Simulation summary

Crystal & Symmetry & System & Method & Result \\
\hline
CdZn4SSe4 & I-4m2, No. 119 & - & DFT-HSE06 & theoretical max. energy gap near E_F 2.204 eV; theoretical energy gap between occupied and unoccupied states 2.204 eV \\
SnPtS2Se2 & - & neutral vacancy on the Sn sublattice in a sheet, 36-atom supercell & DFT-r2SCAN & theoretical max. energy gap near E_F 0.609 eV; theoretical energy gap between occupied and unoccupied states 0.609 eV \\
Ga4Se3Te3 & Cm, No. 8 & neutral Ga-on-Te antisite (site 2 of 3), 30-atom supercell & DFT-HSE06 & theoretical max. energy gap near E_F 1.137 eV; theoretical energy gap between occupied and unoccupied states 0.000 eV \\
BaLaNO & R3m, No. 160 & Gd at the La position, 1/7 substitution & N12-SX & theoretical max. energy gap near E_F 1.916 eV; theoretical energy gap between occupied and unoccupied states 1.916 eV; net spin magnetization integrated over the cell 7 Bohr magnetons; largest local magnetic moment (spin contribution) 6.844 Bohr magnetons \\